At the HSE12s level, BiSbIn$_{2}$O$_{6}$ (R3, no. 146) (remark: doubtful: it includes the strain energy of another functional's geometry) shows an E$_{mix}$ (ref. BiInO$_{3}$ and SbInO$_{3}$, both R3c) of 13.58 meV atom⁻¹.